Calculations on InGa3P3Sb in P3m1 with HISS+SOC (remark: doubtful: the gap is so narrow that the bands may be inverted) yield a harmonic average of the effective mass of holes over crystal directions of 0.186 m0.
With DFT-r2SCAN, we obtain for the (11-20) face of ordered In0.5Al0.5P0.5Sb0.5 in R3m (4.2 Å thin film) an average nearest-neighbour interatomic distance of 2.488 Å, a film thickness measured between the outermost atomic centers of 3.341 Å and a minimum nearest-neighbour distance of 2.286 Å.
Calculations on ordered YAs0.2Sb0.8 in I4/mmm with r²SCAN+SOC (remark: doubtful: it includes the strain energy of another functional's geometry) yield an E_f of -1.48 eV/atom.
With DFT-HSE06, we obtain for the (001) face of LiUN2 in I41/amd (11.0 Å thin film) (remark: doubtful) a calculated band-gap energy of 1.59 eV.
With HISS, we obtain for a film with its surfaces parallel to the (010) planes of VHf3NbC5 (~9 Å thick, indexed on the ordered crystal's axes, outermost Nb replaced by Ti) a DOS within ~0.2 eV of EF of 0.195 states/eV per atom.
Calculations on the (001) surface of Ba2HfO4 in I4/mmm (20.0 Å film) with DFT-PBEsol yield a specific surface energy of 0.56 J m-2.
Calculations on the (001) face of NiTi2O5 in Cmcm (14.8 Å thin film) with DFT-PBEsol yield a valence band maximum below the vacuum level of 4.42 eV.
Calculations on Ag2HgSiS4 in I-42m with DFT-PBEsol yield a conduction-band effective mass of 0.13 m0.